Calculated properties

TaMo (space group P4mm, No. 99) by DFT-PBEsol -> energy of formation -0.16 eV/atom
Hf3Nb3SnSi (space group R-3, No. 148) by DFT-r2SCAN -> energy of formation -0.27 eV/atom
Al5P4As (space group Cm) by DFT-HSE06 -> energy of formation -0.71 eV/atom
SrCuSF (space group P4/nmm) by r2SCAN+D4 -> energy of formation -2.34 eV/atom
Be4Sn4P6BiSb (space group P1, No. 1) by DFT-HSE06 -> energy of formation -0.16 eV/atom
Al2InSb3 (space group Cmc21, No. 36) by DFT-HSE06 -> energy of formation -0.26 eV/atom
Ga4B2N4AsP (space group Cm) by DFT-r2SCAN -> energy of formation -0.43 eV/atom
Ag2BiSbF8 (space group I4/mmm, No. 139) by DFT-HSE06 -> energy of formation -1.95 eV/atom
NiAuZn3 (space group P21/m, No. 11) by DFT-PBEsol -> energy of formation -0.18 eV/atom
Ag2Zn2Sn (space group P4/mbm, No. 127) by DFT-r2SCAN -> energy of formation 0.10 eV/atom
WAs2 (space group C2/m, No. 12) by DFT-HSE06 (remark: doubtful: it includes the strain energy of another functional's geometry) -> energy of formation -0.12 eV/atom
Pb6Se5S (space group P-62m, No. 189) by DFT-r2SCAN -> energy of formation -0.62 eV/atom
IrCo2Ag (space group R-3m, No. 166) by PET-OMat-S (machine-learned potential) -> energy of formation 0.17 eV/atom
Sr4TiRuO8 (space group Cmmm, No. 65) by DFT-r2SCAN -> energy of formation -2.90 eV/atom
Y4N2STeSe (space group Cm, No. 8) by DFT-r2SCAN -> energy of formation -2.09 eV/atom
RuCo6 (space group R-3m, No. 166) by DFT-PBEsol -> energy of formation 0.11 eV/atom
Ca6CoNiMn2O12 (space group R32, No. 155) by DFT-r2SCAN (remark: not the ground state) -> energy of formation -2.61 eV/atom
YZr3C2S2 (space group P3m1, No. 156) by DFT-r2SCAN -> energy of formation -1.56 eV/atom
ZrTi2Co3Cu6 (space group Fmmm, No. 69) by DFT-HSE06 -> energy of formation 0.03 eV/atom
Ta3Mo4 (space group R-3m, No. 166) by DFT-r2SCAN -> energy of formation -0.20 eV/atom
Ca3Ni7Si2 (space group R-3m, No. 166) by TM -> energy of formation -0.38 eV/atom
CaHf2Ir2 (space group I4/mmm, No. 139) by PET-OMat-S (machine-learned potential) -> energy of formation -0.78 eV/atom
Ta7NbPb (space group Imm2, No. 44) by DFT-HSE06 -> energy of formation 0.04 eV/atom
V3FePt12 (space group P4/mmm, No. 123) by MACE-MPA-0 (machine-learned potential) -> energy of formation -0.39 eV/atom
LaY4Se5 (space group R-3m, No. 166) by DFT-HSE06 (remark: doubtful: it includes the strain energy of another functional's geometry) -> energy of formation -2.03 eV/atom
Cd4AsSe2I (space group I-4, No. 82) by DFT-HSE06 -> energy of formation -0.58 eV/atom
GaAl5As4Sb2 (space group P2, No. 3) by optB88-vdW (remark: doubtful: it includes the strain energy of another functional's geometry) -> energy of formation -0.43 eV/atom
Ba2HgAsBi (space group Cmc21, No. 36) by SevenNet-l3i5+D3(BJ) (machine-learned potential) -> energy of formation -0.84 eV/atom
Pt3Ge2Si2 (space group C2/m, No. 12) by PET-OMAD-S (machine-learned potential) -> energy of formation -0.51 eV/atom
Cs4Sn3PbBr12 (space group I4/m, No. 87) by DFT-r2SCAN -> energy of formation -1.50 eV/atom
Sc6Ru4Ir (space group Imm2, No. 44) by MACE-MPA-0 (machine-learned potential) -> energy of formation -0.59 eV/atom
CrCo2 (space group Cmcm, No. 63) by PET-OMat-S (machine-learned potential) -> energy of formation 0.02 eV/atom